Calculated properties

With HISS, we obtain for a stack of HfO2/SiO2 on Si(001) (model 2) (interface 1, the upper (001) face of Si against SiO2) (remark: one small model of the interface; the same calculation in HSE06 missed its lab check) a valence band edge of Si relative to that of amorphous SiO2 of 4.47 eV and a CBO, CBM of a-SiO2 minus CBM of Si of 2.67 eV.
With TASK, we obtain for a stack of HfO2 on In-terminated InP(001) (interface 1, the upper cation-terminated (001) face of InP against HfO2) (remark: one small model of the interface; the same calculation in HSE06 missed its lab check) a valence-band offset between InP and amorphous HfO2, positive when the InP VBM is higher of 1.35 eV and a CBO, CBM of a-HfO2 minus CBM of InP of 2.19 eV.
Calculations on a stack of SiO2 on 4H-SiC(11-20) (heterointerface 1) with DFT-HSE06 (remark: one small model of the interface; this method missed its lab check) yield a valence band offset (VBM of 4H-SiC less that of amorphous SiO2) of 2.41 eV and a conduction band offset (CBM of amorphous SiO2 less that of 4H-SiC) of 1.93 eV.
With rev-vdW-DF2 with spin-orbit coupling, we obtain for the ZrSe2/In2S3 heterobilayer with polar α-In2Se3-type In2S3 (1×1 polar layer strained to the 1×1 ZrSe2 lattice, with its polarization and tetrahedrally coordinated side toward the overlayer) (remark: not checked against measurements) an Ev(ZrSe2) − Ev(polar layer) of -0.080 eV, a vacuum-aligned VBM of ZrSe2 (vacuum taken below the polar layer) of -7.056 eV and a ZrSe2 CBM referenced to the vacuum level on the polar-layer side of -6.811 eV.
With HSE06 on r²SCAN+rVV10 geometries, we obtain for monolayer HfSe2 on a polar monolayer of α-In2Se3-type In2S3 (1×1 on 1×1 cells, the polar layer strained to fit, the polar layer's dipole towards HfSe2, which lies on its fourfold side) (remark: not checked against measurements) an Ev(HfSe2) − Ev(polar layer) of -0.306 eV, a vacuum-aligned VBM of HfSe2 (vacuum taken below the polar layer) of -7.850 eV, a CBM offset ΔE_CBM of HfSe2 referenced to the polar layer of -1.146 eV and a HfSe2 CBM referenced to the vacuum level on the polar-layer side of -6.572 eV.
With TASK, we obtain for a stack of SiO2 on relaxed Si0.25Ge0.75(001) (heterointerface 1) (remark: one small model of the interface; the alloy is an ordered stand-in; the same calculation in HSE06 missed its lab check) a valence-band offset between Si0.25Ge0.75 and amorphous SiO2, positive when the Si0.25Ge0.75 VBM is higher of 4.10 eV and a CBO, CBM of a-SiO2 minus CBM of Si0.25Ge0.75 of 3.57 eV.
With DFT-HSE06, we obtain for a stack of HfO2/SiO2 on Si0.5Ge0.5(001) strained to Si (interface 2, the first interface of SiO2 with HfO2) (remark: one small model of the interface; the alloy is an ordered stand-in; this method missed its lab check) a valence-band-edge difference, amorphous SiO2 minus amorphous HfO2 of -0.30 eV and a conduction band offset (CBO) of amorphous HfO2 relative to amorphous SiO2, positive if the HfO2 CBM is higher of -1.61 eV.
Calculations on a stack of Si2N2O on Si(001) (interface 1) with DFT-r2SCAN (remark: one small model of the interface; the same calculation in HSE06 missed its lab check) yield a valence band edge of Si relative to that of amorphous Si2N2O of 1.14 eV and a CBO, CBM of a-Si2N2O minus CBM of Si of 2.17 eV.
Calculations on monolayer WS2 on a polar monolayer of α-In2Se3-type Ga2S3 (2×2 on √3×√3 cells, rotated by 30°, the polar layer strained to fit, the polar layer's dipole towards WS2, which lies on its fourfold side) with optB86b-vdW (remark: not checked against measurements) yield an Ev(WS2) − Ev(polar layer) of -0.210 eV, a vacuum-aligned VBM of WS2 (vacuum taken below the polar layer) of -7.216 eV, a CBM offset ΔE_CBM of WS2 referenced to the polar layer of 0.030 eV and a WS2 CBM referenced to the vacuum level on the polar-layer side of -5.321 eV.
Calculations on a stack of nitrided SiO2 on Si(110) (heterointerface 1) with DFT-r2SCAN (remark: one small model of the interface; the same calculation in HSE06 missed its lab check) yield a valence band edge of Si relative to that of amorphous SiO2 of 2.91 eV and a CBO, CBM of a-SiO2 minus CBM of Si of 2.70 eV.
Calculations on a stack of amorphous SiO2 on β-Ga2O3(001) (heterointerface 1) with DFT-r2SCAN (remark: one small model of the interface; the same calculation in HSE06 missed its lab check) yield a valence band offset (VBM of β-Ga2O3 less that of amorphous SiO2) of 0.21 eV and a conduction band offset (CBM of amorphous SiO2 less that of β-Ga2O3) of 3.13 eV.
With TASK, we obtain for a stack of SiO2 on Si3N4 (model 2) (heterointerface 1) (remark: one small model of the interface; the same calculation in HSE06 missed its lab check) a valence-band-edge difference, amorphous Si3N4 minus amorphous SiO2 of 2.67 eV and a conduction band offset (CBO) of amorphous SiO2 relative to amorphous Si3N4, positive if the SiO2 CBM is higher of 1.31 eV.
Calculations on a stack of Al2O3 on In-terminated InP(001) (interface 1, the upper cation-terminated (001) face of InP against Al2O3) with DFT-HSE06 (remark: one small model of the interface; this method missed its lab check) yield a valence-band offset between InP and amorphous Al2O3, positive when the InP VBM is higher of 1.71 eV and a CBO, CBM of a-Al2O3 minus CBM of InP of 2.40 eV.
With HISS, we obtain for a thin-film stack with amorphous Al2O3 over amorphous InGaZn4O7 (heterointerface 2) (remark: one small model of the interface; the same calculation in HSE06 missed its lab check) a valence-band-edge difference, amorphous InGaZn4O7 minus amorphous Al2O3 of 0.20 eV and a conduction band offset (CBO) of amorphous Al2O3 relative to amorphous InGaZn4O7, positive if the Al2O3 CBM is higher of 2.91 eV.
Calculations on the GaS/Ga2S3 heterobilayer with polar α-In2Se3-type Ga2S3 (1x1 on 1x1, misfit strain in the polar layer, its P away from GaS, 6-coordinate side at the interface) with rev-vdW-DF2 (remark: not checked against measurements) yield an Ev(GaS) − Ev(polar layer) of 0.559 eV and a vacuum-aligned VBM of GaS (vacuum taken below the polar layer) of -4.962 eV.
Calculations on a stack of HfO2 on In-terminated InAs(001) (interface 2, the lower cation-terminated (001) face of InAs against HfO2) with TASK (remark: one small model of the interface; the same calculation in HSE06 missed its lab check) yield a valence-band offset between InAs and amorphous HfO2, positive when the InAs VBM is higher of 1.73 eV and a CBO, CBM of a-HfO2 minus CBM of InAs of 3.01 eV.